Formula & Space group & Case & Functional & Remark & Result \\
\hline
m-hafnium dioxide & - & substitutional Sr impurity at the Hf site next to Li in an interstitial position (Sr_Hf–Li_i), charge 0, spin 1/2, about C1 symmetry, nucleus: O with 1 O at 2.11 Å and 4 Hf at 2.17 to 2.70 Å, with the most spin & PBEsol on HSE06 geometries & this charge is never the stable one & isotropic ¹⁷O hyperfine coupling a -57.0 MHz; axial ¹⁷O hyperfine coupling b (A∥ = a + 2b) -75.5 MHz; quadrupole coupling eQVzz/h of ¹⁷O -6.84 MHz; net spin on the atom (in its Voronoi cell) 0.475 electrons \\
monoclinic gallia & - & substitutional Cd impurity at the Ga site (Cd_Ga), charge 0, spin 1/2, on the Ga site with 6 O at a mean 2.00 Å, about C1 symmetry, nucleus: O with 2 Ga at 1.80 to 1.81 Å and 1 Cd at 2.11 Å, 3.19 Å from the atom with the most spin & HSE06 hybrid DFT & - & isotropic ¹⁷O hyperfine coupling a -10.7 MHz; axial ¹⁷O hyperfine coupling b (A∥ = a + 2b) -8.24 MHz; quadrupole coupling eQVzz/h of ¹⁷O 6.62 MHz; field-gradient asymmetry η 0.19; net spin on the atom (in its Voronoi cell) 0.045 electrons; net s spin on the atom (in its PAW sphere) 0.002 electrons \\
α-quartz silicon(IV) oxide & - & substitutional N impurity at the O site next to Li in an interstitial position (N_O–Li_i), charge +1, spin 1/2, about C1 symmetry, nucleus: O with 2 Si at 1.59 to 1.62 Å, 2.75 Å from the atom with the most spin & PBEsol on HSE06 geometries & - & isotropic ¹⁷O hyperfine coupling a 0.54 MHz; axial ¹⁷O hyperfine coupling b (A∥ = a + 2b) -7.12 MHz; quadrupole coupling eQVzz/h of ¹⁷O -4.84 MHz; net spin on the atom (in its Voronoi cell) 0.040 electrons \\
anatase titanium(IV) oxide & I41/amd & substitutional N impurity at the O site next to a substitutional Y impurity at the Ti site (N_O–Y_Ti), charge +1, spin 1/2, about Cs symmetry, nucleus: O with 3 Ti at 1.91 to 1.99 Å, 2.7 Å from the atom with the most spin, mean of 2 alike & HSE06 hybrid DFT & - & isotropic ¹⁷O hyperfine coupling a -4.82 MHz; axial ¹⁷O hyperfine coupling b (A∥ = a + 2b) -2.79 MHz; net spin on the atom (in its Voronoi cell) 0.016 electrons; net s spin on the atom (in its PAW sphere) 0.001 electrons; net p spin on the atom (in its PAW sphere) 0.013 electrons \\
monoclinic ZrO2 & P21/c & Al on Zr's site next to N on O's site, charge +1, spin 1/2, on the O site with 3 Zr at a mean 2.09 Å, about C1 symmetry, nucleus: O with 3 Zr at 2.03 to 2.19 Å, 2.84 Å from the atom with the most spin & DD-PBE0 on HSE06 geometries & this charge is never the stable one & isotropic ¹⁷O hyperfine coupling a -6.15 MHz; axial ¹⁷O hyperfine coupling b (A∥ = a + 2b) -3.19 MHz; quadrupole coupling eQVzz/h of ¹⁷O 0.76 MHz; net spin on the atom (in its Voronoi cell) 0.018 electrons \\
rutile GeO2 & P42/mnm & Cd on Ge's site, charge -1, spin 1/2, about D2h symmetry, nucleus: O with 3 Ge at 1.87 to 1.90 Å, 4.46 Å from the atom with the most spin, mean of 8 alike & DD-PBE0 on HSE06 geometries & - & isotropic ¹⁷O hyperfine coupling a -1.55 MHz; axial ¹⁷O hyperfine coupling b (A∥ = a + 2b) -2.20 MHz; quadrupole coupling eQVzz/h of ¹⁷O 7.97 MHz; net spin on the atom (in its Voronoi cell) 0.011 electrons \\
sinoite (disilicon dinitride oxide) & - & substitutional Ni impurity at the Si site (Ni_Si), charge 0, spin 2, about C1 symmetry, nucleus: O with 2 Si at 1.61 to 1.63 Å, 3.77 Å from the atom with the most spin & PBEsol on HSE06 geometries & - & isotropic ¹⁷O hyperfine coupling a -2.23 MHz; axial ¹⁷O hyperfine coupling b (A∥ = a + 2b) -0.92 MHz; quadrupole coupling eQVzz/h of ¹⁷O -4.82 MHz; net spin on the atom (in its Voronoi cell) 0.022 electrons \\
HfZrO4 & Pc & C on O's site next to Mg on Hf's site, polar orthorhombic phase, Hf and Zr in alternate (001) planes, charge +1, spin 1/2, on the O site with 2 Hf and 1 Zr at a mean 2.11 Å, about C1 symmetry, nucleus: O with 2 Zr at 2.10 to 2.30 Å and 2 Hf at 2.13 to 2.20 Å, 2.61 Å from the atom with the most spin & r2SCAN on HSE06 geometries & this charge is never the stable one; in a test radical the isotropic part was over 25% off the all-electron value & isotropic ¹⁷O hyperfine coupling a -14.1 MHz; axial ¹⁷O hyperfine coupling b (A∥ = a + 2b) -3.65 MHz \\
periclase (magnesium monoxide) & - & substitutional Al impurity at the Mg site next to a substitutional N impurity at the O site (Al_Mg–N_O), charge +1, spin 1/2, about C2v symmetry, nucleus: O with 6 Mg at 2.09 to 2.11 Å, 3.06 Å from the atom with the most spin, mean of 4 alike & HSE06 hybrid DFT & - & isotropic ¹⁷O hyperfine coupling a -0.32 MHz; axial ¹⁷O hyperfine coupling b (A∥ = a + 2b) -1.27 MHz; quadrupole coupling eQVzz/h of ¹⁷O 0.13 MHz; field-gradient asymmetry η 0.25; net spin on the atom (in its Voronoi cell) 0.005 electrons; net p spin on the atom (in its PAW sphere) 0.005 electrons \\
wurtzite ZnO & P63mc & Cu on Zn's site next to Ga on Zn's site, charge +1, spin 1/2, about C1 symmetry, nucleus: O with 1 Cu at 1.92 Å and 3 Zn at 1.96 to 2.00 Å, 1.92 Å from the atom with the most spin & PBEsol on HSE06 geometries & - & isotropic ¹⁷O hyperfine coupling a -8.45 MHz; axial ¹⁷O hyperfine coupling b (A∥ = a + 2b) -13.5 MHz; quadrupole coupling eQVzz/h of ¹⁷O -1.42 MHz; net spin on the atom (in its Voronoi cell) 0.081 electrons \\
InGaZnO4 & P2/m & Tc on Ga's site, Ga and Zn ordered in rows, charge +1, spin 3/2, about Cs symmetry, nucleus: O with 1 Tc at 1.89 Å and 2 Zn at 2.02 Å, 1.89 Å from the atom with the most spin & HSE06 hybrid DFT & - & isotropic ¹⁷O hyperfine coupling a -2.73 MHz; axial ¹⁷O hyperfine coupling b (A∥ = a + 2b) 5.84 MHz; quadrupole coupling eQVzz/h of ¹⁷O -5.37 MHz; field-gradient asymmetry η 0.53; net spin on the atom (in its Voronoi cell) 0.136 electrons; net s spin on the atom (in its PAW sphere) 0.001 electrons \\
alpha-aluminium oxide & - & substitutional Zn impurity at the Al site next to Cu in an interstitial position (Zn_Al–Cu_i), charge +1, spin 1/2, about C1 symmetry, nucleus: O with 3 Al at 1.86 to 2.07 Å, 1 Cu at 1.95 Å and 1 Zn at 2.13 Å, 1.95 Å from the atom with the most spin & r2SCAN on HSE06 geometries & in a test radical the isotropic part was over 25% off the all-electron value & isotropic ¹⁷O hyperfine coupling a -40.5 MHz; axial ¹⁷O hyperfine coupling b (A∥ = a + 2b) -18.4 MHz \\
cubic yttrium(III) oxide & - & substitutional Ca impurity at the Y site next to a substitutional N impurity at the O site (Ca_Y–N_O), charge -1, spin 1/2, on the Y site with 6 O at a mean 2.28 Å, about C1 symmetry, nucleus: O with 3 Y at 2.21 to 2.27 Å and 1 Ca at 2.38 Å, 3.05 Å from the atom with the most spin & r2SCAN on HSE06 geometries & in a test radical the isotropic part was over 25% off the all-electron value & isotropic ¹⁷O hyperfine coupling a -4.89 MHz; axial ¹⁷O hyperfine coupling b (A∥ = a + 2b) -3.23 MHz \\
rutile tin(IV) oxide & - & substitutional Cr impurity at the Sn site (Cr_Sn), charge +2, spin 1, about C2v symmetry, nucleus: O with 1 Cr at 1.88 Å and 2 Sn at 2.13 to 2.16 Å, 1.88 Å from the atom with the most spin, mean of 4 alike & DD-PBE0 on HSE06 geometries & - & isotropic ¹⁷O hyperfine coupling a 1.67 MHz; axial ¹⁷O hyperfine coupling b (A∥ = a + 2b) -2.18 MHz; net spin on the atom (in its Voronoi cell) -0.017 electrons \\
tetragonal hafnium(IV) silicate & I41/amd & substitutional B impurity at the Si site next to H in an interstitial position (B_Si–H_i), charge +1, spin 1/2, about C1 symmetry, nucleus: O with 1 B at 1.55 Å and 2 Hf at 2.33 to 2.46 Å, with the most spin & r2SCAN on HSE06 geometries & in a test radical the isotropic part was over 25% off the all-electron value & isotropic ¹⁷O hyperfine coupling a -94.2 MHz; axial ¹⁷O hyperfine coupling b (A∥ = a + 2b) -112 MHz \\
A-type lanthanum(III) oxide & - & O monovacancy (V_O), charge -2, spin 1, on the O site with 4 La at a mean 2.39 Å, about C3v symmetry, nucleus: O with 4 La at 2.35 to 2.48 Å, 8.49 Å from the atom with the most spin & r2SCAN on HSE06 geometries & in a test radical the isotropic part was over 25% off the all-electron value & isotropic ¹⁷O hyperfine coupling a 2.42 MHz; axial ¹⁷O hyperfine coupling b (A∥ = a + 2b) 0.17 MHz \\
bixbyite indium sesquioxide & - & substitutional Mg impurity at the In site next to a substitutional Sn impurity at the In site (Mg_In–Sn_In), charge +1, spin 1/2, on the In site with 6 O at a mean 2.18 Å and the In site with 6 O at a mean 2.19 Å, about C1 symmetry, nucleus: O with 1 Mg at 2.09 Å and 2 In at 2.29 Å, with the most spin & r2SCAN on HSE06 geometries & in a test radical the isotropic part was over 25% off the all-electron value & isotropic ¹⁷O hyperfine coupling a -84.0 MHz; axial ¹⁷O hyperfine coupling b (A∥ = a + 2b) -99.5 MHz \\